Q: What does HSE06 hybrid DFT give for substitutional Be next to a native C interstitial in diamond (carbon) (charge -1, spin 1/2, about C1 symmetry, nucleus: C with 4 C at 1.44 to 1.57 Å, 2.26 Å from the atom with the most spin) (remark: this charge is never the stable one)?
A: The principal ¹³C hyperfine value (smallest in size) is 62.1 MHz, the principal ¹³C hyperfine value (middle in size) is 63.0 MHz, the principal ¹³C hyperfine value (largest in size) is 79.3 MHz and the core-polarization part of the isotropic ¹³C hyperfine coupling is -4.58 MHz.

Task: estimate the r2SCAN meta-GGA result for P in an interstitial position in titanium disilicide in Cmcm, orthorhombic (another low-energy site, P kicks out an Si and takes its site, P next to 3 Si and 4 Ti, host Si displaced off lattice sites, 0.38 Å from the nearest ideal Si site).
Answer: Bader charge of P -1.48 e and Bader volume of P 17.7 Å³

Task: estimate the optB88-vdW//rev-vdW-DF2 result for the reaction CHCHCHCHCO* → CCHCHCHCO* + H* on Pt(111) (remark: not checked against measurements).
Answer: reaction energy (each species adsorbed separately) 0.05 eV

Q: What does r2SCAN meta-GGA give for an O atom (bonded to 3 In and 1 Zn; 2.80 Å from the defect) at an O vacancy (charge 0; the missing O was bonded to 2 In and 1 Zn; nearest metals Zn at 1.7 Å, In at 2.1 Å, In at 2.5 Å, Zn at 2.7 Å and In at 3.0 Å) in amorphous oxide of In and Zn in the atomic ratio 5:1 (remark: such values missed their lab check; a learned potential made the glass; it may ionize in a larger cell; the sign means little, as η is near 1)?
A: The quadrupole coupling C_Q of ¹⁷O is -1.66 MHz and the field-gradient asymmetry η is 0.92.

Task: estimate the HSE06 ΔSCF result for a Ga atom (bonded to 5 O at 1.81 to 2.09 Å; 2.5 Å from the defect's centre; 0.1 Å into the β-Ga2O3 from the interface) at interstitial H (charge +1; 0.1 Å into the amorphous Al2O3 from the interface) in a stack of amorphous Al2O3 on β-Ga2O3(-201) (remark: atoms' shifts narrowly missed their lab check; one small model of the interface; the glass has partly ordered).
Answer: core-level Ga 2p binding-energy shift (relative to the same atom without the defect) 0.80 eV

Task: estimate the r2SCAN+rVV10 result for the etch step *OH + *OH → *O + H2O(g) (H2O forming from OH and a neighbouring OH; once the site has reacted with 2 HF) on adsorbate-free rutile GeO₂(110) (simulation box with 1.07 nm² in-plane area) (remark: sensitive to the slab's thickness).
Answer: calculated gap of the thin slab with its surface states (at the transition state) 2.32 eV and calculated gap of the thin slab with its surface states (after the step, with any gaseous product gone) 2.23 eV

Task: estimate the HSE06 on r2SCAN geometries result for an O atom (bonded to 1 In and 2 Ga; 3.28 Å from the defect) at an O vacancy holding one H (charge -1; as H on metal; the missing O was bonded to 1 In and 2 Zn; nearest metals Zn at 1.8 Å, Zn at 2.0 Å, In at 2.1 Å, In at 3.3 Å and Ga at 3.4 Å) in amorphous mixed oxide of indium, gallium and zinc in the atomic proportions 3:1:2 (remark: such values missed their lab check; a learned potential made the glass; it may ionize in a larger cell; metals trap two of the electrons, and in HSE06 such forms are almost never as stable as charge +1).
Answer: quadrupole coupling C_Q of ¹⁷O 5.41 MHz

Q: What does DD-RSH-CAM give for Pd incorporated on the Al sublattice in ordered Ga₀.₈₇₅Al₀.₁₂₅As in F4̄3m, cubic (alloy with an ordered atomic arrangement) (remark: spin-orbit coupling matters here, and is left out; less sure for a partly filled d or f shell)?
A: The transition level above valence band (+1/0) is 0.22 eV, the transition level below conduction band (+1/0) is 1.49 eV, the transition level above valence band (0/-1) is 0.62 eV and the transition level below conduction band (0/-1) is 1.09 eV.

Q: What does rev-vdW-DF2 give for Co(tmeda)Cl adsorbed on Co/Si-terminated CoSi2(110) (tmeda: tetramethylethylenediamine) (remark: some starts fell apart, so it may be short-lived)?
A: The shortest bond from adsorbate Co to surface Si is 2.23 Å, the shortest bond from adsorbate Co to surface Co is 2.52 Å, the shortest bond from adsorbate Cl to surface Co is 2.27 Å, the longest Co-N bond length within the adsorbate is 2.20 Å, the longest C-N bond length within the adsorbate is 1.49 Å and the C-C bond length within the adsorbate is 1.51 Å.

Task: estimate the PBEsol ΔSCF on r2SCAN+rVV10 geometries result for a Sn atom (in C6H18N3Sn; bonded to 3 N, and to 2 N of the surface) of the adsorbed product of the step N-H* + Sn(NMe2)4 → N-Sn(NMe2)3* + HNMe2 on AlN(10-10), with one NH2 on each top Al and one H on each top N (coverage 1.08 per nm²) (remark: not checked against measurements; the product may have lower forms).
Answer: core-level Sn 3d5/2 binding-energy shift (relative to Sn bonded to 4 N in gaseous Sn(NMe2)4) -1.75 eV

Q: What does DD-r2SCAN give for Cl incorporated on the C sublattice next to Ga incorporated on the Si sublattice in 4H-carborundum (most stable geometry for each charge state) (remark: not checked against measurements)?
A: The transition level above valence band (+1/0) is 2.63 eV, the pressure coefficient of the transition level's height above the valence band (+1/0) is 5 meV/GPa and the pressure coefficient of the transition level's depth below the conduction band (+1/0) is -2 meV/GPa.

Q: What does r2SCAN meta-GGA give for an O atom (bonded to 2 In, 1 Ga and 1 Zn; to 2 In and 1 Ga without the defect; 3.72 Å from the defect) at interstitial H (charge +1; as a hydroxyl; nearest metals Zn at 2.3 Å, Zn at 2.4 Å, Zn at 2.5 Å, Ga at 2.6 Å and In at 2.9 Å) in amorphous InGaZnO₄ generated with a cooling rate of 3 K/ps (remark: not checked against measurements; a learned potential made the glass; includes a lasting rearrangement of the glass; without the cell's charged background, about 0.2 eV higher per unit of positive charge; with the core hole its sign may differ)?
A: The initial-state O 1s binding-energy shift (relative to its element's mean in the defect-free film) is 0.16 eV and the initial-state O 1s binding-energy shift (relative to the same atom without the defect) is 0.67 eV.

Task: estimate the CCSD(T)//ωB97X-D3(BJ) result for the BCl₃⁻/BCl₃(py) DEA channel (gas phase, intact pyridine as the neutral fragment) (py: pyridine) (remark: not checked against measurements).
Answer: thermochemical threshold energy at 0 K 0.68 eV

Task: estimate the RPBE on r2SCAN geometries result for vacancy-mediated Fe diffusion in molybdenum monocarbide in P6̄m2, hexagonal (substituting for Mo, as a complex with a vacant Mo site) (remark: the same calculation in r2SCAN missed its lab check).
Answer: activation energy of diffusion at a fixed vacancy concentration 2.79 eV

Q: What does PBEsol on rescaled r2SCAN geometries give for a freestanding (100) thin film (t = 0.44 nm) of tantalum(III) nitride in Fm3̄m, cubic (2-layer slab)?
A: The density of states at the Fermi level is 0.548 states/(eV atom).

Q: What does HSE06 hybrid DFT give for Cl incorporated on the Se sublattice next to a Se vacancy defect in 2H-tungsten(IV) selenide in P6₃/mmc, hexagonal (2H polytype, at the measured lattice, charge -1, Cs symmetry, atom: the defect's Cl, with 3 W as neighbours)?
A: The single-atom (Einstein) wavenumber (stiffest axis, with all other atoms held) is 291 cm-1.

Q: What does HSE06 hybrid DFT give for Pd in an interstitial position in gallium monophosphide (most stable configuration on the diffusion path) (remark: not checked against measurements)?
A: The isotropic principal value of the elastic dipole (positive if it expands the crystal) (charge 0) is 5.3 eV.

Q: What does harmonic transition-state theory on optB88-vdW//rev-vdW-DF2 give for AlH(CH₃)F(a) → AlH(CH₃)(a) + F(a) on RuAl(110)-Al/Ru (remark: the same calculation in rev-vdW-DF2 missed its lab check on barriers)?
A: The log10 of the forward rate constant in s⁻¹ (200 °C) is 8.2, the log10 of the forward rate constant in s⁻¹ (300 °C) is 9.3, the log10 of the forward rate constant in s⁻¹ (400 °C) is 10.0, the log10 of the backward rate constant in s⁻¹ (300 °C, per site at unit coverages) is 13.1 and the log10 of the reaction probability per collision from the gas (300 °C) is 0.0.

Task: estimate the rev-vdW-DF2//r2SCAN+rVV10 result for the reaction Ti(NMe2)3* → Ti(NMe2)2* + NMe2* (further dissociation; following Ti(NMe2)4 → Ti(NMe2)3* + NMe2*; the grafted Ti is bonded to three N of the surface) on bare β-Si3N4(0001) (1.50 nm² cell) (remark: not checked against measurements; the saddle may be that of another motion).
Answer: activation barrier (from the start of the path) 0.62 eV and reverse barrier 0.02 eV

Task: estimate the HSE06 ΔSCF on r2SCAN geometries result for Ge incorporated on the Zr sublattice next to Nb incorporated on the Zr sublattice in baddeleyite (zirconium(IV) oxide) (charge -1, atom: Nb with 7 O at 1.92 to 2.30 Å, part of the defect) (remark: such values missed their lab check, which had only other elements; less sure, as charge may have moved towards the hole).
Answer: core-level Nb 3d binding-energy shift (relative to Nb on Zr's site at charge +1) -0.90 eV

Q: What does DD-RSH-CAM give for Sn incorporated on the Ti sublattice in rhombohedral barium metatitanate (remark: this charge state isn't settled)?
A: The distance from the Sn atom to its nearest neighbour, O (charge +2) is 1.94 Å, the displacement of the Sn atom from the lattice site (charge +2) is 0.18 Å, the distance from the Sn atom to its nearest neighbour, O (charge +1) is 2.05 Å, the displacement of the Sn atom from the lattice site (charge +1) is 0.13 Å, the distance from the Sn atom to its nearest neighbour, O (charge 0) is 2.04 Å and the displacement of the Sn atom from the lattice site (charge 0) is 0.13 Å.

Task: estimate the HSE06+D3(BJ)//r2SCAN+rVV10 result for a single ruthenium adatom supported on monolayer PtSe₂ in the 1T phase (remark: the same calculation in r2SCAN+rVV10 missed its lab check on metal adatoms).
Answer: adsorption energy from the free atom (negative if bound) -2.718 eV

Task: estimate the result of a mean-field microkinetic model on rev-vdW-DF2 (worse than guessing on published processes) for thermal ALD of Rh on Rh(211) using Rh(CH₂CHCH₂)₃ and N₂H₄ (doses: 10 Pa for 2 s then 100 Pa for 10 s, with 5 s purges) (remark: this model missed its lab check; every site acts as a step edge in the model; the precursor already loosens a ligand as it lands; the model has no sink for the precursor's carbon, so any that stays limits growth; no growth of Rh, with solid C favoured; that may be false, as this functional puts deposition too far uphill).
Answer: net Rh growth per cycle (100 °C) 0.025 atoms/nm²

Q: What does TASK on r2SCAN geometries give for BAs (F-43m) with Ge on 3.12% of the B sites (1.1×10²¹ cm⁻³) (periodic array of neutral dopants, at the undoped r2SCAN lattice, no spin-orbit coupling) (remark: not checked against measurements)?
A: The Fermi level above the conduction band edge is 0.282 eV.

Task: estimate the G0W0@ωB97X-D3(BJ)//ωB97X-D3(BJ) result for gaseous SnH2(OMe2) (name: (dimethyl ether)dihydridotin) (remark: not checked against measurements).
Answer: binding energy of occupied level 2 (counted from the highest, with levels of like energy grouped) 10.1 eV, binding energy of occupied level 3 (counted from the highest, with levels of like energy grouped) 11.6 eV, binding energy of occupied level 4 (counted from the highest, with levels of like energy grouped) 13.2 eV, binding energy of occupied level 5 (counted from the highest, with levels of like energy grouped) 14.6 eV, binding energy of occupied level 6 (counted from the highest, with levels of like energy grouped) 14.9 eV and binding energy of occupied level 7 (counted from the highest, with levels of like energy grouped) 15.2 eV

Task: estimate the r2SCAN+rVV10 on rescaled r2SCAN geometries result for Ar trapped at a vacancy of Ir in IrAl in Pm-3m (Ar next to 8 Al and 6 Ir) (remark: not checked against measurements; the real crystal is probably full of vacancies, unlike this ideal one; the small cell strains the interstitial, raising its energy).
Answer: binding energy of interstitial Ar to the vacancy (positive if they attract, without zero-point energy) 7.07 eV and binding energy of interstitial Ar to the vacancy (positive if they attract, with zero-point energy from r2SCAN) 7.09 eV

Q: What does TASK on r2SCAN+rVV10 geometries give for (001)-oriented polar orthorhombic Hf₀.₅Zr₀.₅O₂ (space group Pca2_1) between short-circuited tantalum-terminated TaN(111) electrodes (single-domain ordered-alloy slab with 10 cation planes, rock-salt-structured TaN strained to match it, abrupt contacts, P = 0 for cubic fluorite) (remark: the same calculation in r2SCAN+rVV10 missed its lab check; an electrode reconstructed; includes any change in the interface's bonding)?
A: The change in the electron barrier on polarization switching (pointing away from the electrode minus toward it) is -0.89 eV.

Task: estimate the transition-state theory with Eckart tunneling on CCSD(T)//ωB97X-D3(BJ) result for the gas-phase oxidative addition of SiH₄ to Rh(CH₂CHCH₂)(CO)₂ to form RhH(CH₂CHCH₂)(SiH₃)(CO)₂ (remark: the same calculation in ωB97M-V missed its lab check on rates; a lower saddle may exist; part of the path wasn't followed, so the barrier may be higher; may be far slower at low pressure; its basis overbinds saddles with such heavy atoms, so the barrier is probably too low).
Answer: log10 of the rate constant in cm³ molecule⁻¹ s⁻¹ (100 °C, high-pressure limit) -14.8, log10 of the rate constant in cm³ molecule⁻¹ s⁻¹ (200 °C, high-pressure limit) -14.5, log10 of the rate constant in cm³ molecule⁻¹ s⁻¹ (300 °C, high-pressure limit) -14.3 and log10 of the rate constant in cm³ molecule⁻¹ s⁻¹ (400 °C, high-pressure limit) -14.1

Task: estimate the ωB97M-V/C-PCM//B3LYP-D4 result for the cleavage of the Si–O bond in the Al silicate model cluster SiF₃-OAl(OH)₂(H₂O) by aqueous HF₂⁻ (microsolvated by 3 extra waters, 1 mol/L etchant, associative route, not the most favorable path found) (remark: this method missed its lab check; the metal has fewer neighbors than in many solids, so may react far more easily than its film; the metal may hold too few waters; forms with a further bridge, which can be much lower, were left out).
Answer: Gibbs energy barrier at 25 °C (largest rise from the reactants or any minimum reached first) 55.7 kJ/mol

Q: What does transition-state theory with Eckart tunneling on ωB97M-V//ωB97X-D3(BJ) give for the gas-phase reaction Hf(CH₃O)₄ + CH₃SH → Hf(CH₃O)₃(CH₃S) + CH₃OH (remark: this method missed its lab check on rates)?
A: The log10 of the reaction probability per collision (100 °C, high-pressure limit) is -7.6, the log10 of the reaction probability per collision (200 °C, high-pressure limit) is -7.0, the log10 of the reaction probability per collision (300 °C, high-pressure limit) is -6.6 and the log10 of the reaction probability per collision (400 °C, high-pressure limit) is -6.2.

Q: What does DD-PBE0 on HSE06 geometries give for Mo incorporated on the Sn sublattice in cassiterite (tin(IV) oxide) (charge 0, spin 1, about C2h symmetry, nucleus: Sn with 6 O at 2.06 to 2.07 Å, 3.72 Å from the atom with the most spin, mean of 2 alike)?
A: The net spin on the atom (in its Voronoi cell) is 0.004 electrons.

Task: estimate the r2SCAN + transition-state theory result for H interstitial in amorphous Ga-Zn-O (Ga:Zn = 2:1) (168-atom cell, configuration 7) (remark: a learned potential made the glass; not checked against measurements).
Answer: ratio of the proton's diffusivity to the deuteron's (at 100 °C) 1.0, ratio of the proton's diffusivity to the deuteron's (at 200 °C) 1.0, ratio of the proton's diffusivity to the deuteron's (at 300 °C) 1.0 and ratio of the proton's diffusivity to the deuteron's (at 400 °C) 1.1